As measured, unstrained TiO2 (anatase, I41/amd) has a smallest direct gap of 3.5 eV. Within r2SCAN, titanium dioxide-II (ε_[010] = -2%, uniaxial) is found to have a calculated smallest direct gap of 3.000 eV.
ε-ZrH2 [I4/mmm] was studied in PBE, where its density of states within about 0.2 eV of the Fermi level equals 0.204 states/eV per atom and its mean Fermi velocity equals 4.410 10⁵ m/s.
Within SevenNet-l3i5+D3(BJ) (machine-learned potential), BST50 [Fm-3m] (+2.25% shear deformation between [001] and [110]) is found to have an energy relative to the unstrained cell of 2.131 meV/atom and a shear stress of 2.440 GPa.
bismuth ruthenium oxide (BiRuO3) [R3c] was studied in MACE-MPA-0 (machine-learned potential), where its elastic constant C44 equals 48.16 GPa, its Poisson's ratio (Hill average) equals 0.366, its longitudinal speed of sound in a polycrystal equals 4.298 km/s, its transverse speed of sound in a polycrystal equals 1.976 km/s and its elastic Debye temperature equals 283.6 K.